Formula; Case; Theory; Remark; Reaction enthalpy ΔH at T = 298 K [eV]
the reaction 1/2 [Cu(Me-amd)]2(g) → Cu(s) + 1/2 HMe-amd(g) + 1/2 CH3NC(CH3)NCH2(g); HMe-amd: N,N'-dimethylacetamidine, Me-amd: N,N'-dimethylacetamidinate; ωB97M(2) with measured sublimation enthalpies; the same calculation in ωB97M-V missed its lab check; 0.44
the reaction Rh(MeCp)(chd)(g) + 15/2 H2(g) → Rh(s) + C6H6(g) + 6 CH4(g); chd: 1,3-cyclohexadiene; ωB97M(2) with measured sublimation enthalpies; the same calculation in ωB97M-V missed its lab check; -5.86
reaction Sc(acac)3(g) + 1/3 Si3H8(g) → ScSi(s) + 9/4 CH3C(O)CHCCH2(g) + 15/4 CO(g) + 61/12 H2(g); acac: acetylacetonate; ωB97M(2) with measured sublimation enthalpies and rev-vdW-DF2's formation energy of the solid; the same calculation in ωB97M-V missed its lab check; 12.73